Simulation summary

Q: What does r²SCAN give for GaFe6Ge (space group P-6m2, No. 187) ((0001) in-plane biaxial strain of -3%)?
A: The density of states within about 0.2 eV of the Fermi energy is 0.537 states/eV per atom, the spin polarization near the Fermi level is -30.63 %, the largest local spin magnetic moment μ_spin is 2.520 μ_B, the energy difference ΔE with respect to the unstrained lattice is 23.02 meV per atom and the average of the two in-plane principal stresses (tension taken as positive) is -11.01 GPa.

Task: estimate the HSE12s result for InSb (indium monoantimonide) (space group P63/mmc, No. 194).
Answer: density of states within about 0.2 eV of the Fermi energy 0.434 states/eV per atom and ⟨v_F⟩ 9.513 10⁵ m/s

Q: What does PBEsol give for Al4Co5Fe (space group P4/mmm, No. 123) (under 10 GPa pressure)?
A: The density of states within about 0.2 eV of the Fermi energy is 0.458 states/eV per atom, the spin polarization near the Fermi level is 4.18 %, the largest local spin magnetic moment μ_spin is 2.708 μ_B, the magnetocrystalline anisotropy K per atom (K > 0 for an easy axis) is 0.015 meV per atom, the magnetocrystalline anisotropy energy per unit volume (positive values favor an easy axis) is 0.222 MJ/m³ and the orbital moment m_orb of the most strongly magnetic element is 0.047 μ_B.

Task: estimate the WC result for TiYF6 (space group Fm-3m, No. 225) ((110) biaxial strain, ε_∥ = +1%, ε_⊥ = 0).
Answer: density of states within about 0.2 eV of the Fermi energy 0.857 states/eV per atom, spin polarization near the Fermi level 100 % and largest local spin magnetic moment μ_spin 0.888 μ_B

Task: estimate the LDA (VWN)+SOC result for Mo3Al (space group Fm-3m, No. 225).
Answer: density of states within about 0.2 eV of the Fermi energy 0.832 states/eV per atom and ⟨v_F⟩ 4.314 10⁵ m/s

Q: What does PBEsol+SOC give for UAuP2 (space group I4/mmm)?
A: The density of states within about 0.2 eV of the Fermi energy is 1.322 states/eV per atom.

Q: What does PBEsol give for BeCdPb2As4 (space group I-4) (-2.4% uniaxial strain along [110])?
A: The density of states within about 0.2 eV of the Fermi energy is 0.086 states/eV per atom, the energy difference ΔE with respect to the unstrained lattice is 3.380 meV per atom and the σ_uniaxial (tensile > 0) is -1.719 GPa.

Task: estimate the r²SCAN result for Cu5Pd4 (space group C2/m, No. 12).
Answer: density of states within about 0.2 eV of the Fermi energy 0.356 states/eV per atom

Q: What does mBEEF give for Pd5Sr (space group F-43m, No. 216)?
A: The density of states within about 0.2 eV of the Fermi energy is 0.690 states/eV per atom.

Q: What does r²SCAN give for Os3Mo (space group Pmmn, No. 59) ((100) in-plane biaxial strain of -0.75%)?
A: The density of states within about 0.2 eV of the Fermi energy is 0.755 states/eV per atom, the energy difference ΔE with respect to the unstrained lattice is 4.034 meV per atom and the average of the two in-plane principal stresses (tension taken as positive) is -6.098 GPa.

Q: What does PBEsol give for MoTi3Si4 (space group Pmmm, No. 47) ((001) biaxial strain, ε_∥ = +3%, ε_⊥ = 0)?
A: The density of states within about 0.2 eV of the Fermi energy is 0.657 states/eV per atom, the energy difference ΔE with respect to the unstrained lattice is 22.79 meV per atom and the average of the two in-plane principal stresses (tension taken as positive) is 8.327 GPa.

Task: estimate the PBEsol result for Cu3ScO6 (space group Cmmm, No. 65) (-1.5% [010] uniaxial strain).
Answer: density of states within about 0.2 eV of the Fermi energy 0.678 states/eV per atom, energy difference ΔE with respect to the unstrained lattice 1.786 meV per atom and σ_uniaxial (tensile > 0) -3.565 GPa

Q: What does r²SCAN give for SnMoV2 (space group Ama2, No. 40) ((010) in-plane biaxial strain of +1.5%) (remark: doubtful: the average over energy may be far from the value at the Fermi level itself, and can even change the other way)?
A: The density of states within about 0.2 eV of the Fermi energy is 0.548 states/eV per atom.

Q: What does LDA give for Nb3In (space group Pm-3n) (-1% biaxial strain in the (001) plane)?
A: The density of states within about 0.2 eV of the Fermi energy is 1.581 states/eV per atom.

Task: estimate the SCAN+rVV10 result for Sb2S2Te (space group I4/mmm, No. 139).
Answer: density of states within about 0.2 eV of the Fermi energy 0.260 states/eV per atom

Task: estimate the LDA result for layered perovskite MoSr2O4 (space group I4/mmm, No. 139) (+2% [001] uniaxial strain).
Answer: density of states within about 0.2 eV of the Fermi energy 0.324 states/eV per atom

Q: What does r²SCAN+D3(BJ) give for Sn3S4Te2 (space group P3m1, No. 156)?
A: The density of states within about 0.2 eV of the Fermi energy is 0.264 states/eV per atom.

Q: What does BEEF-vdW give for a freestanding sheet of MoTaS2Se2 (uniaxial ε = +2% along the shortest lattice translation)?
A: The density of states within about 0.2 eV of the Fermi energy is 0.536 states/eV per atom, the energy difference ΔE with respect to the unstrained lattice is 4.004 meV per atom and the uniaxial membrane stress (negative in compression) is 1.928 N/m.

Task: estimate the r²SCAN result for Ga4NiCo2Y (space group R-3m, No. 166).
Answer: density of states within about 0.2 eV of the Fermi energy 0.521 states/eV per atom, polycrystalline shear modulus in the Voigt-Reuss-Hill approximation 58.15 GPa, aggregate Young's modulus Y (VRH) 150.6 GPa, elastic tensor component C11 246.3 GPa, elastic tensor component C12 99.51 GPa and elastic tensor component C13 66.42 GPa

Q: What does vdW-DF-cx give for Ni2Fe2Co3Mn (space group P-4m2, No. 115) (with the lattice vectors of MnCo3Pt2Ni2)?
A: The density of states within about 0.2 eV of the Fermi energy is 1.097 states/eV per atom, the spin polarization near the Fermi level is -51.68 % and the largest local spin magnetic moment μ_spin is 3.274 μ_B.

Task: estimate the r²SCAN+SOC result for CuSrSi (space group P63/mmc, No. 194).
Answer: density of states within about 0.2 eV of the Fermi energy 0.639 states/eV per atom

Q: What does optB88-vdW give for Zr2NbTe3SSe2 (space group Cm, No. 8)?
A: The density of states within about 0.2 eV of the Fermi energy is 0.481 states/eV per atom.

Task: estimate the HSE06 result for Rh6Pt (space group C2/m).
Answer: density of states within about 0.2 eV of the Fermi energy 0.894 states/eV per atom, polycrystalline shear modulus in the Voigt-Reuss-Hill approximation 159.3 GPa, aggregate Young's modulus Y (VRH) 404.1 GPa, VRH Poisson's ratio 0.268, polycrystalline longitudinal sound velocity 5.984 km s⁻¹ and transverse sound velocity v_t of the polycrystalline aggregate 3.367 km s⁻¹

Task: estimate the OFR2 result for PdRhTi6 (space group Pm-3, No. 200) (remark: doubtful: the average over energy may be far from the value at the Fermi level itself, and can even change the other way).
Answer: density of states within about 0.2 eV of the Fermi energy 1.411 states/eV per atom